r2SCAN ΔSCF on r2SCAN+rVV10 geometries predicts that a surface Ru atom (bonded to 6 Al and 4 Ru, and to 2 C of the adsorbate; 0.2 Å above the adsorbate-free surface's top heavy atom) beside intact adsorbed C2H4 on clean RuAl(110) (coverage 1.00 per nm²) (remark: its lab check passed, but had no case like this) has a Ru 3d5/2 chemical shift referenced to the substrate's own Ru 3d5/2 line of 0.37 eV, an initial-state contribution to the Ru 3d5/2 core-level shift relative to the substrate peak of 0.43 eV and a final-state term of ΔE<sub>B</sub>(Ru 3d5/2) relative to the substrate peak of -0.06 eV.
PBEsol ΔSCF on r2SCAN+rVV10 geometries predicts that a Ru atom (bonded to 7 C, and to 3 Ru of the surface) of intact adsorbed tricarbonyl(2,3-dimethylbutadiene)ruthenium on Ru(0001), with a quarter layer of O in hcp hollows (2×2) (coverage 0.99 per nm²) (remark: not checked against measurements; at best metastable, as a reacted form is lower; less sure for a transition metal in a compound) has a core-level Ru 3d5/2 binding-energy shift (relative to Ru bonded to 7 C in gaseous Ru(dmbd)(CO)3, after adding the adsorbate-free surface's work function) of -1.29 eV.
RPBE ΔSCF on r2SCAN+rVV10 geometries predicts that a Ru atom (in C8H10O2Ru; bonded to 6 C, and to 2 Mo of the surface) of reacted tricarbonyl(2,3-dimethylbutadiene)ruthenium (split into C8H10O2Ru (on Mo) and CO (on Mo)) on bare (110)-oriented molybdenum surface (coverage 0.89 per nm²) (remark: not checked against measurements; other products may be lower; less sure for a transition metal in a compound) has a core-level Ru 3d5/2 binding-energy shift (relative to Ru bonded to 7 C in gaseous Ru(dmbd)(CO)3, after adding the adsorbate-free surface's work function) of -2.39 eV.
RPBE ΔSCF on r2SCAN+rVV10 geometries gives a Ru atom (in C5H5Ru; bonded to 5 C, and to 4 Pt of the surface) of the adsorbed product of the step RuCp2 → Ru(C5H5)* + C5H5* on bare (111)-oriented platinum surface (coverage 0.94 per nm²) (remark: not checked against measurements; the program warned about the relaxation's electronic state; the product may have lower forms; less sure for a transition metal in a compound) a core-level Ru 3d5/2 binding-energy shift (relative to Ru bonded to 10 C in gaseous RuCp2, after adding the adsorbate-free surface's work function) of -0.46 eV.
r2SCAN ΔSCF on r2SCAN+rVV10 geometries gives a Ru atom (in a molecule with no bond to the surface; bonded to 10 C) of intact adsorbed (2,4-dimethylpentadienyl)(ethylcyclopentadienyl)ruthenium on low-cristobalite SiO<sub>2</sub> (101) facet terminated by single silanols at 4.9/nm² (coverage 0.61 per nm²) (remark: not checked against measurements; less sure for a transition metal in a compound) a core-level Ru 3d5/2 binding-energy shift (relative to Ru bonded to 10 C in gaseous Ru(EtCp)(dmpd)) of 0.38 eV, an initial-state part of the Ru 3d5/2 shift (relative to Ru bonded to 10 C in gaseous Ru(EtCp)(dmpd)) of 0.92 eV and a final-state (screening) part of the Ru 3d5/2 shift (relative to Ru bonded to 10 C in gaseous Ru(EtCp)(dmpd)) of -0.54 eV.
PBEsol ΔSCF on r2SCAN+rVV10 geometries gives a Ru atom (bonded to 10 C) of intact adsorbed (2,4-dimethylpentadienyl)(ethylcyclopentadienyl)ruthenium on hydroxylated (-111) surface of monoclinic HfO<sub>2</sub> with 2.3 terminal and 2.3 bridging OH groups per nm² (coverage 0.76 per nm²) (remark: not checked against measurements; less sure for a transition metal in a compound) a core-level Ru 3d5/2 binding-energy shift (relative to Ru bonded to 10 C in gaseous Ru(EtCp)(dmpd)) of -0.05 eV.
PBEsol ΔSCF on r2SCAN+rVV10 geometries gives a Ru atom (in C8H10O2Ru; bonded to 6 C, and to Ta of the surface) of the adsorbed product of the step Ru(dmbd)(CO)3 → Ru(dmbd)(CO)2* + CO* (dmbd = 2,3-dimethylbutadiene) on bare Ta(110) (coverage 0.81 per nm²) (remark: not checked against measurements; the product may have lower forms; less sure for a transition metal in a compound) a core-level Ru 3d5/2 binding-energy shift (relative to Ru bonded to 7 C in gaseous Ru(dmbd)(CO)3, after adding the adsorbate-free surface's work function) of -2.16 eV.
RPBE ΔSCF on r2SCAN+rVV10 geometries gives a surface Ru atom (bonded to 5 O; 1.4 Å below the surface's top heavy atom; one of 6 alike) of clean RuO<sub>2</sub>(110) a Ru 3d5/2 chemical shift referenced to the substrate's own Ru 3d5/2 line of -0.29 eV.